[RPBE] titanium at a Σ13 (510)[001] symmetrical tilt grain boundary in body-centered cubic molybdenum, solute coverage 1.32 atoms/nm² (remark: the same calculation in r2SCAN missed its lab check): segregation energy from its most stable site in bulk Mo (negative if bound) (most stable site) = -0.12 eV